{"compound": "BaCuBSe3", "space_group": "C2/m", "system": "at 4 GPa", "method": "MACE-MPA-0 (machine-learned potential)", "cell volume per atom [Å3/atom]": 22.9}
{"compound": "ZrV2S4Se2", "space_group": "#164", "system": "biaxially strained by -0.75% in the (0001) plane", "method": "rVV10", "unit-cell parameter a [Å]": 3.481, "cell length c [Å]": 17.67, "D_calc [g/cm^3]": 4.293, "average nearest-neighbor distance ⟨d_NN⟩ [Å]": 2.482, "minimum first-shell coordination distance d_min of V [Å]": 2.390, "distance from V to its farthest first-shell neighbor [Å]": 2.569}
{"compound": "In6AlN7", "space_group": "#119", "method": "r²SCAN", "remark": "doubtful: two programs disagree under PBEsol", "ΔE_f [eV atom⁻¹]": -0.27}
{"compound": "ordered Na0.25Li0.75H", "space_group": "#221", "method": "LDA", "shear modulus (VRH average) [GPa]": 36.70, "E_Hill [GPa]": 82.00, "ω_max(Γ) of the simulation cell [1/cm]": 1184, "formation energy referenced to the Fm-3m phases of LiH and NaH [meV per atom]": 58.66, "Hill-averaged Poisson ratio": 0.117, "longitudinal wave velocity of the polycrystalline aggregate [km/s]": 8.810}
{"compound": "Sc3O", "space_group": "#182", "method": "r²SCAN", "ρ_ab (phonon-limited, 300 K) [micro-ohm cm]": 243.2, "ρ_c (phonon-limited, 300 K) [micro-ohm cm]": 49.63, "e-ph coupling constant": 0.558, "electron mean free path at 300 K [nm]": 1.650}
{"compound": "InTaO4 (indium tantalate)", "space_group": "#30", "method": "r²SCAN", "D_calc [g/cm^3]": 8.226, "average nearest-neighbor distance ⟨d_NN⟩ [Å]": 1.950, "unit-cell parameter a [Å]": 5.237, "b-axis lattice constant [Å]": 4.804, "cell length c [Å]": 5.773, "average nearest-neighbor distance at the 4-coordinate Ta site [Å]": 1.923}
{"compound": "Lu3GaAlN5", "space_group": "#107", "system": "lattice fixed to that of Sc3GaAlN5", "method": "PET-OMat-S (machine-learned potential)", "min. optical phonon freq. at Γ (imag. as negative) [1/cm]": -126.6}
{"compound": "Li2ZnSnSTe3", "space_group": "#8", "method": "GGA-PBEsol", "min. optical phonon freq. at Γ (imag. as negative) [1/cm]": 47.44}
{"compound": "Sc2HfN", "space_group": "#71", "method": "rev-vdW-DF2", "density of states within about 0.2 eV of the Fermi energy [states/eV per atom]": 0.834, "⟨v_F⟩ [10⁵ m/s]": 2.745}
{"compound": "HfNiCuIn", "space_group": "#216", "system": "biaxially strained by -1% in the (001) plane", "method": "PET-OMat-S (machine-learned potential)", "E_strain [meV per atom]": 1.306, "average of the two in-plane principal stresses (tension taken as positive) [GPa]": -1.304}
{"compound": "LaAuGe2", "space_group": "#166", "method": "GGA-PBEsol", "electrical resistivity at 300 K [micro-ohm cm]": 26.9}
{"compound": "TiNiZnIn", "space_group": "#216", "method": "HSE06", "computed bandgap [eV]": 0.00}